Calculations on Ge2SeTe in Pm with rev-vdW-DF2 yield an average volume per atom of 26.9 A^3/atom. Calculations on ψ-In$_2$Au$_3$ with PBEsol yield an average volume per atom of 20.6 A^3/atom. With PET-MAD-S 1.6 (machine-learned potential), we obtain for MgC$_2$ in #136 (biaxially strained by -0.75% in the (110) plane) an average volume per atom of 12.7 A^3/atom. With HSE06, we obtain for Pt$_2$BaGe in #194 an average volume per atom of 23.6 A^3/atom. With r2SCAN+D3(BJ), we obtain for C$_4$H$_6$N$_2$Se$_2$Ge in #59 an average volume per atom of 14.0 A^3/atom. With mBEEF, we obtain for SnCd$_2$PbS$_4$ in #47 an average volume per atom of 23.1 A^3/atom. Calculations on Ta$_2$Si$_5$C$_4$Ge$_3$ in #160 (P = 1 GPa) with PET-OMat-S (machine-learned potential) yield an average volume per atom of 14.7 A^3/atom. With rev-vdW-DF2, we obtain for TiMo$_2$Se$_6$ in #162 an average volume per atom of 20.6 A^3/atom. Calculations on Al$_2$Cd$_2$O$_4$Se in #164 with rev-vdW-DF2 yield an average volume per atom of 13.7 A^3/atom. Calculations on Ti$_6$C$_5$S in #12 with GFN1-xTB (tight binding) yield an average volume per atom of 10.7 A^3/atom. With PET-OMAD-S (machine-learned potential), we obtain for ZnCdSn4O6 in Pm (at 5 GPa) an average volume per atom of 14.7 A^3/atom. Calculations on Zn$_5$Mg$_2$O$_7$ in #44 (ordered, space group Imm2, 43% unlike pairs) with vdW-DF yield an average volume per atom of 12.8 A^3/atom.